According to r2SCAN+rVV10, a neutral S atom on C's site in clean diamond (001) 2x1 (1.01 nm² cell) (remark: a carrier lies partly on the slab's underside; its electronic state is in doubt; the reference's carrier lies at the surface, so it depends on that one's depth) has a mean length of the S atom's bonds to the host (in the third atomic layer (between the dimer rows)) of 1.75 Å, a mean length of the S atom's bonds to the host (in the third atomic layer (under a dimer row)) of 1.73 Å, a mean length of the S atom's bonds to the host (in the fourth atomic layer (between the dimer rows)) of 1.75 Å, a mean length of the S atom's bonds to the host (in the fourth atomic layer (under a dimer row)) of 1.70 Å, a mean length of the S atom's bonds to the host (in the sixth atomic layer) of 1.70 Å and a mean length of the S atom's bonds to the host (in the ninth atomic layer) of 1.71 Å.